Calculated properties

At the PBEsol on HSE06 geometries level, interstitial N next to interstitial N in wurtzite AlN (P63mc) (charge -1, spin 1/2, about C1 symmetry, nucleus: Al with 4 N at 1.80 to 1.86 Å, 2.58 Å from the atom with the most spin) (remark: the isotropic part lacks core polarization) shows a ²⁷Al Fermi contact coupling A_iso of 33.9 MHz and a ²⁷Al anisotropic hyperfine constant b (A∥ = a + 2b) of 2.95 MHz.